DFT results

Calculations on VPd2Pt [No. 123] with HISS (remark: without LO-TO splitting) yield a maximum zone-center phonon frequency (no LO-TO splitting) of 215 cm⁻¹.
With hybrid DFT (HSE06), we obtain for Ir2CuAgAl4 [C222] (remark: without LO-TO splitting) a maximum zone-center phonon frequency (no LO-TO splitting) of 484 cm⁻¹.
Calculations on Ba3Sr [Cmmm] with PET-OMat-S (machine-learned potential) (remark: without LO-TO splitting) yield a maximum zone-center phonon frequency (no LO-TO splitting) of 83 cm⁻¹.
Calculations on ordered K0.5Rb0.5CaAs0.5Sb0.5 [No. 99] with DFT (PBEsol) (remark: without LO-TO splitting) yield a maximum zone-center phonon frequency (no LO-TO splitting) of 211 cm⁻¹.
With DFT (PBEsol), we obtain for c-titanium disulfide (remark: without LO-TO splitting) a maximum zone-center phonon frequency (no LO-TO splitting) of 379 cm⁻¹.
Calculations on PtSiS [Pca21] (at 10 GPa) with DFT (r2SCAN) (remark: without LO-TO splitting) yield a maximum zone-center phonon frequency (no LO-TO splitting) of 483 cm⁻¹.
With PET-OMat-S (machine-learned potential), we obtain for Ti4LiCu [No. 65] (remark: without LO-TO splitting) a maximum zone-center phonon frequency (no LO-TO splitting) of 440 cm⁻¹.
With DFT (r2SCAN), we obtain for CuTl3P2Te2 [P-4m2] (remark: without LO-TO splitting) a maximum zone-center phonon frequency (no LO-TO splitting) of 271 cm⁻¹.
With DFT (PBEsol), we obtain for VNb2 [I4/mmm] (remark: without LO-TO splitting) a maximum zone-center phonon frequency (no LO-TO splitting) of 205 cm⁻¹.
With DFT (PBEsol), we obtain for Ga4AlAs3N2 [C2] (at 8 GPa) (remark: without LO-TO splitting) a maximum zone-center phonon frequency (no LO-TO splitting) of 656 cm⁻¹.
With DFT (PBEsol), we obtain for Cu6In2N [Fm-3m] (remark: doubtful: two programs disagree under PBEsol; without LO-TO splitting) a maximum zone-center phonon frequency (no LO-TO splitting) of 390 cm⁻¹.
With PBEsol+SOC, we obtain for RbY2InS4 [No. 187] (remark: without LO-TO splitting) a maximum zone-center phonon frequency (no LO-TO splitting) of 305 cm⁻¹.
Calculations on MoCo4Al3 [No. 123] with DFT (r2SCAN) (remark: without LO-TO splitting) yield a maximum zone-center phonon frequency (no LO-TO splitting) of 389 cm⁻¹.
With DFT (PBEsol), we obtain for PdNi2InSb [P3m1] (at 7.5 GPa) (remark: without LO-TO splitting) a maximum zone-center phonon frequency (no LO-TO splitting) of 299 cm⁻¹.
Calculations on La2InGe [No. 123] with DFT (PBEsol) (remark: without LO-TO splitting) yield a maximum zone-center phonon frequency (no LO-TO splitting) of 156 cm⁻¹.
Calculations on NaAlSe2 [No. 166] with PBEsol+D3 (remark: without LO-TO splitting) yield a maximum zone-center phonon frequency (no LO-TO splitting) of 390 cm⁻¹.